Fr3Cd2Cl7 (francium cadmium chloride) in I4/mmm, #139
functional: r²SCAN+rVV10
electron eff. mass (ab plane): 0.36 mₑ
electron effective mass along c: 1.4 mₑ

Ba2CrO4 (barium chromium oxide) in P21/c, #14
functional: r²SCAN+U
electron effective mass me* along the b direction: 1.3 mₑ
effective mass of electrons at an angle of 29° to the normal of the ab plane: 1.4 mₑ
effective mass mn* for electrons 29° away from the a axis: 2.0 mₑ

YSeF in R-3m
functional: r2SCAN
electron eff. mass (ab plane): 0.54 mₑ
electron effective mass along c: 0.72 mₑ

trithallium lead pentabromide (Tl3PbBr5) in P212121, #19
functional: r²SCAN+rVV10
electron effective mass along c: 0.81 mₑ
electron effective mass me* along the b direction: 0.85 mₑ
electron effective mass along a: 1.0 mₑ

C3H7N5O6 in P-1
functional: r²SCAN+rVV10
electron effective mass me* (5° off the b-axis): 3.5 mₑ
effective mass mn* for electrons 10° away from the a axis: 4.4 mₑ
effective mass of electrons at an angle of 8° to the normal of the ab plane: 8.2 mₑ

C11H18O3S2 in C2
functional: r²SCAN+rVV10
electron effective mass along a: 27 mₑ
electron effective mass me* along the b direction: 48 mₑ

K2PbTh2Te6 (potassium lead thorium telluride) in C2/m, #12
functional: r²SCAN+rVV10
electron effective mass me* at 4° to [101]: 0.82 mₑ
electron effective mass me* along the b direction: 1.5 mₑ
effective mass of electrons in the [10−1] direction: 2.2 mₑ

La2HgOsO8 (lanthanum mercury osmium oxide) in C2/m, #12
functional: r2SCAN
electron effective mass me* along the b direction: 1.2 mₑ
electron effective mass me* at 3° to [101]: 1.2 mₑ
electron effective mass me* at 13° to [10−1]: 1.8 mₑ

RbLaF4 (rubidium lanthanum fluoride) in P4/mmm, #123
functional: r2SCAN
electron eff. mass (ab plane): 6.5 mₑ
electron effective mass along c: 8.0 mₑ

Ca2YSbO6 in R3, #146
functional: r2SCAN
electron eff. mass (ab plane): 0.51 mₑ
electron effective mass along c: 0.50 mₑ

RbPuCl5 in C2/c
functional: r²SCAN+rVV10
electron effective mass along c: 8.0 mₑ

LaCuCl4 in I41/amd
functional: r²SCAN+rVV10
electron effective mass along c: 49 mₑ

barium yttrium oxide (BaY2O4) in Cmcm, #63
functional: r2SCAN
electron effective mass along a: 0.40 mₑ
electron effective mass me* along the b direction: 0.67 mₑ
electron effective mass along c: 1.1 mₑ

TcSe3O4 in Pm, #6
functional: r²SCAN+rVV10
electron effective mass me* along the b direction: 0.26 mₑ
electron effective mass along c: 1.5 mₑ

Cs3SbBr2F6 in C2/m, #12
functional: r2SCAN
electron effective mass me* along the b direction: 1.0 mₑ
electron effective mass along c: 1.1 mₑ
electron effective mass along a: 1.5 mₑ

GeVTe4 in Cmc21, #36
functional: r²SCAN+rVV10
electron effective mass along c: 0.99 mₑ
electron effective mass along a: 1.2 mₑ
electron effective mass me* along the b direction: 8.7 mₑ

Y2MoTe3O12 in Pnma, #62
functional: r²SCAN+rVV10
electron effective mass me* along the b direction: 0.99 mₑ
electron effective mass along c: 3.1 mₑ
electron effective mass along a: 44 mₑ

CsGeVI6 in C2
functional: r²SCAN+U+rVV10
electron effective mass me* along the b direction: 6.0 mₑ
electron effective mass along a: 7.2 mₑ

Tl3PuS3 in P21/m
functional: r²SCAN+rVV10
electron effective mass me* along the b direction: 0.26 mₑ
effective mass of electrons at an angle of 13° to the normal of the ab plane: 0.30 mₑ
effective mass mn* for electrons 13° away from the a axis: 0.65 mₑ

Sn2OF2 in P42/nmc, #137
functional: r2SCAN
electron eff. mass (ab plane): 0.47 mₑ
electron effective mass along c: 1.8 mₑ

C9H13ClNO2P in P-1
functional: r²SCAN+rVV10
effective mass mn* for electrons 2° away from the a axis: 33 mₑ

Rb2Ge2Se5 in C2/c
functional: r²SCAN+rVV10
effective mass mn* for electrons 4° away from the a axis: 0.36 mₑ
electron effective mass me* along the b direction: 0.37 mₑ
effective mass of electrons at an angle of 4° to the normal of the ab plane: 0.80 mₑ

Eu2(CO3)3 in C2, #5
functional: r2SCAN
effective mass of electrons at an angle of 18° to the normal of the ab plane: 20 mₑ
effective mass mn* for electrons 18° away from the a axis: 49 mₑ

CsCu2Sc3Se6 (cesium copper scandium selenide) in C2/m, #12
functional: r2SCAN
effective mass mn* for electrons 5° away from the a axis: 0.46 mₑ
electron effective mass me* along the b direction: 0.88 mₑ
effective mass of electrons at an angle of 5° to the normal of the ab plane: 3.4 mₑ

Ba3GaAs3 (barium gallium arsenide) in Pnma, #62
functional: r²SCAN+rVV10
electron effective mass me* along the b direction: 0.42 mₑ
electron effective mass along a: 0.71 mₑ
electron effective mass along c: 3.7 mₑ

CaAl2Sb2O7 in R32, #155
functional: r2SCAN
electron eff. mass (ab plane): 0.59 mₑ

SrEuH2I2 in P4mm, #99
functional: r²SCAN+rVV10
electron eff. mass (ab plane): 0.53 mₑ
electron effective mass along c: 0.31 mₑ

K2BaUSe4 (potassium barium uranium selenide) in P2/m, #10
functional: r²SCAN+rVV10
electron effective mass along a: 1.9 mₑ
electron effective mass me* along the b direction: 1.9 mₑ

Na2AuAs (sodium gold arsenide) in Cmcm, #63
functional: r2SCAN
electron effective mass along c: 0.080 mₑ
electron effective mass along a: 0.47 mₑ
electron effective mass me* along the b direction: 0.83 mₑ

KGdZnTe3 in Cmcm
functional: r²SCAN+rVV10
electron effective mass along a: 1.3 mₑ
electron effective mass along c: 3.0 mₑ
electron effective mass me* along the b direction: 4.5 mₑ

Na3UI2Br6 in C2/m, #12
functional: r²SCAN+U
electron effective mass me* at 17° to [10−1]: 11 mₑ
electron effective mass me* along the b direction: 27 mₑ
electron effective mass me* at 28° to [101]: 32 mₑ

C30H28S2 in P-1, #2
functional: r²SCAN+rVV10
conduction-band effective mass 4° off the ac-plane normal: 4.2 mₑ
mn* at 13° to the bc-plane normal: 8.9 mₑ
effective mass mn* for electrons 11° away from the c axis: 43 mₑ